Calculations on the (10-17) surface plane of NbW9 (space group R-3m) with r2SCAN yield a WF of 4.5 eV. Calculations on the (10-10) surface plane of BCoRe2Si2Ta3 (space group P-62m) with r2SCAN yield a WF of 4.5 eV. Calculations on the (001) surface plane of CoNi (space group Pmma) with r2SCAN yield a WF of 4.8 eV. With r2SCAN, we obtain for the (110) surface plane of InPdSn (space group Fmmm) a WF of 4.2 eV. Calculations on the (001) surface of Th2Zr2Ir (space group I4/mmm) with r2SCAN yield a WF of 3.7 eV. With r2SCAN, we obtain for the (311) surface of Th6In2O (space group Fm-3m) a WF of 3.1 eV. With PBEsol, we obtain for the (301) surface plane of PTi3 (space group Pnma) a WF of 3.7 eV. Calculations on the (110) surface plane of In2NSc6 (space group Fm-3m) with r2SCAN yield a WF of 3.4 eV. Calculations on the (110) surface plane of GaLuRu2 (space group Fm-3m) with r2SCAN yield a WF of 4.0 eV. With r2SCAN, we obtain for the (111) surface of Pd3P (space group Pnma) a WF of 4.8 eV. With LDA, we obtain for the (150) surface plane of Be2Ni2RuTm (space group Cmmm) (no spin) a WF of 4.2 eV.